RPBE + transition-state theory with r²SCAN vibrations run on orthorhombic Al6 Re1 [#63], 0.2 atomic percent excess aluminum (remark: the same calculation in r2SCAN missed its lab check on diffusion in compounds; a lower path may exist) finished: Arrhenius activation energy of the c-axis mass-transport diffusion coefficient of Al (not the tracer coefficient) at 300 °C = 1.61 eV, base-10 logarithm of the net-transport diffusion coefficient of aluminum along [001], as distinct from its tracer value, in cm²/s at 100 °C = -23.4, base-10 logarithm of the net-transport diffusion coefficient of aluminum along [001], as distinct from its tracer value, in cm²/s at 300 °C = -15.9, base-10 logarithm of the net-transport diffusion coefficient of aluminum along [001], as distinct from its tracer value, in cm²/s at 400 °C = -13.8